Simulation summary

Crystal, Symmetry, Method, Result
K3Nb2AsSe11, #9, r2SCAN+rVV10, conduction-band density-of-states effective mass 2.9 m_e; conduction band effective density of states N_c at 300 K 1.3e+20 cm^-3; energy offset of the second conduction band from the first 0.00 eV; effective hole mass 6.9 m_e; density of states effective mass of holes 9.7 m_e; N_v at 300 K 7.5e+20 cm^-3
Na4Ra3P4, #71, hybrid DFT (HSE06), calculated direct gap E_g^dir 1.10 eV; calculated band gap including spin-orbit coupling 0.97 eV; calculated minimum vertical band gap in the presence of SOC 1.05 eV